First-principles data

a-Al$_2$O$_3$ with a Cu overlayer / r2SCAN meta-GGA (remark: a learned potential made the glass; this method failed a lab check: effective work function on HfO₂) / effective metal work function 4.11 eV
Ta$_5$(NH$_2$)N$_8$ (space group C2/m, No. 12) / r2SCAN meta-GGA / computed E$_{gap}$ 1.77 eV
Ti$_3$AlC$_2$(0001)/CdF$_2$(110) Schottky contact / r2SCAN+rVV10 with HSE06 band edges (remark: this method failed a lab check: a barrier's change between two metals on one substrate) / n-type Schottky barrier height 0.00867 eV / p-type Schottky barrier height 5.22 eV
film of 6H SiC(10$\bar{1}$0) on AlGaN$_2$(010) [wurtzite (10-10)] / r2SCAN+rVV10 / ideal work of separation 4.20 J m⁻² / minimum distance across the interface d$_{min}$ 1.75 Å / interface dipole 1.33 eV